Computed values

According to PBEsol0, CuAgAl2S2Se2 (P1) has a computed smallest direct gap of 3.169 eV. According to DFT-PBEsol, Au5Ge (C2/m) has an electronic DOS in a window of about ±0.2 eV centered on the Fermi energy of 0.331 states/eV per atom, an isotropic shear modulus μ (Hill approximation) of 15.24 GPa, a Young's modulus (Voigt–Reuss–Hill average) of 44.22 GPa, a ν (Hill average) of 0.451, a polycrystalline longitudinal sound velocity of 3.165 km s⁻¹ and a polycrystalline transverse sound velocity of 0.945 km s⁻¹.